PBEsol+DMFT gives Co4Pt3Mn2 (C2/m) a theoretical energy band gap of 0.00 eV.

PET-OMat-S (machine-learned potential) gives Na3TaSeTe3 (R3m) a lowest q = 0 optical phonon frequency ν_opt (minus sign if imaginary) of 43.66 cm-1.

rVV10 predicts that SbS2H (#160) has a D(E) averaged from about 0.2 eV below to about 0.2 eV above E_F of 0.716 states/eV per atom and a mean magnitude of the group velocity on the Fermi surface of 4.111 10⁵ m/s.

PBEsol gives B4P3As (#160) a static k value of 9.6.

r²SCAN predicts that Ag2TcF6 (P-3m1) has a formation enthalpy of -1.69 eV per atom.

rev-vdW-DF2 gives ordered SnSi2.5Ge1.5C2 (#160) (at 1 GPa) a D(E) averaged from about 0.4 eV below to about 0.4 eV above E_F of 0.202 states/eV per atom.

vdW-DF-cx gives SnCu3In2Sb3 (#8) (under uniaxial strain of -3% in the [010] direction) a theoretical energy band gap of 0.00 eV.

DD-PBE0 predicts that CrCdKBr6 (#149) ((0001)-plane biaxial strain: +1%, cell clamped out of plane) has a theoretical energy band gap of 4.14 eV.

DD-r2SCANH predicts that Al5AgSeS7 (R3m) has a theoretical lowest direct bandgap of 2.737 eV.

WC predicts that LiNiY (#51) (lattice fixed to that of YNiCu) has a D(E) averaged from about 0.2 eV below to about 0.2 eV above E_F of 0.683 states/eV per atom.

PBEsol predicts that FeBe5 (#216) (under uniaxial strain of -3% in the [001] direction) has a V/N of 8.0 Å^3/atom.

rev-vdW-DF2 gives ordered TiW0.5Mo0.5S4 (#25) (remark: doubtful) an Im(ñ) at 589 nm of 0.647.